Computed values

Compound	Symmetry	Theory	Fermi-level density of states [per eV per atom]
Ag2AlS3	Imm2	r2SCAN	0.48